Simulation summary

Cu at the Σ5 symmetric tilt grain boundary with [001] tilt axis and (310) GB plane in bcc W, preferred segregation site, areal solute density 1/0.79 nm⁻² | r2SCAN | shortest Cu-W distance from the solute 2.55 Å | Bader charge of the Cu solute -0.39 e | Voronoi volume of the Cu solute 16.2 Å³